Q: What does r2SCAN give for the (110) surface of Zn3(BO3)2 [P-1] (ending in ZnO over ZnO2, from the bulk band edges)?
A: The IP is 7.07 eV.

Task: estimate the HSE06 result for the (110) surface of Ba2TiVO6 [I4/mmm] (ending in Ba2O2 over TiVO4, from the bulk band edges).
Answer: IP 3.07 eV

Task: estimate the HSE06 result for the (001) surface of monoclinic barium bismuthate [C2/m] (terminated by half a layer of Bi, with 2 O beneath, from the bulk band edges).
Answer: IP 3.80 eV

Task: estimate the HSE06 result for the (001) surface of Na3GaS3 [P21/c] (ending in S over Na, from the bulk band edges).
Answer: IP 5.78 eV

Q: What does r2SCAN give for the (001) surface of Sr2ZnAsN [P21/m] (Sr-terminated, with As beneath, from the bulk band edges)?
A: The IP is 2.31 eV.

Q: What does r²SCAN+rVV10 give for the (0001) surface of La2TeS2 [P-3m1] (ending in S over La, from the bulk band edges)?
A: The IP is 5.87 eV.

Q: What does HSE06 give for the (10-17) surface of CaLaPS [R3m] (terminated by half a layer of Ca, with P beneath, from the bulk band edges)?
A: The IP is 4.13 eV.

Q: What does r²SCAN+rVV10 give for the (001) surface of MoSbOF9 [P21/c] (ending in half a plane of F over half a plane of F and O, from the bulk band edges)?
A: The IP is 10.58 eV.